{"compound": "Mg7Al", "space_group": "I4/mmm", "system": "neutral interstitial Mg (Mg(i)), 40-atom simulation cell", "method": "DFT-r2SCAN", "largest host-atom relaxation distance [Å]": 2.695}